Calculated properties

Compound & Space group & Case & Theory & Remark & Result \\
\hline
pyrite-type PbO$_2$ & - & (110) surface plane, film thickness 5.7 Å & SevenNet-0 (machine-learned potential) & - & surface energy σ 0.85 J m⁻² \\
B$_5$As$_3$Sb$_2$ & C2 & (100) surface plane, film thickness 15.7 Å & r²SCAN & - & ionization potential 5.45 eV \\
TaNbInC & P$\bar{6}$m2 & (11$\bar{2}$0) surface plane, film thickness 4.7 Å & r2SCAN+SOC & - & theoretical band-gap energy 0.00 eV \\
monoclinic C1 N5 Ta5 W1 & Pm & neutral V_Ta center (site 5 of 5), calculated in a cell of 24 atoms & HISS & - & density of states within about 0.4 eV of the Fermi energy 0.189 states/eV per atom \\
Sr3HfV2O9 & P-3m1 & - & BEEF-vdW & - & density of states within about 0.4 eV of the Fermi energy 0.245 states/eV per atom; spin polarization near the Fermi level 74.91 %; largest atomic spin magnetic moment 0.967 μ_B \\
ordered Rb$_{0.8}$K$_{0.2}$F & I4/mmm & - & PBEsol & - & K$_0$ 29 GPa \\
GdCuOSe & P4/nmm & (100) surface plane, film thickness 3.9 Å & r²SCAN & doubtful: it includes the strain energy of another functional's geometry & surface energy σ 0.76 J m⁻² \\
NaCuS & P6$_3$/mmc & neutral O at an interstitial site, supercell size: 24 atoms & HISS & - & theoretical maximum bandgap in the neighbourhood of the Fermi energy 2.177 eV; theoretical energy of the lowest unoccupied state relative to the highest occupied state 2.177 eV \\
Cs$_2$VF$_4$ & I4/mmm & (001) surface plane, film thickness 7.3 Å & vdW-DF-C09 & not the ground state & net magnetic moment μ 0.43 Bohr magnetons per atom \\
Ba$_3$WO$_5$Cl$_2$ & P2$_1$/m & neutral Cu at an interstitial site, 44-atom cell, chemical potentials of the pure elements & r2SCAN+D3(BJ)-ATM & doubtful: it includes the strain energy of another functional's geometry & defect formation enthalpy ΔH$_f$ 3.55 eV \\
Ba5In2Sn & Fmmm & neutral In-on-Sn antisite, 32-atom cell, from the pure elements & PET-MAD-S 1.6 (machine-learned potential) & - & defect formation enthalpy ΔH$_f$ 1.00 eV \\
Ta$_{11}$Ru & Immm & (001) surface plane, film thickness 20.6 Å & HISS & - & work function Φ 5.07 eV \\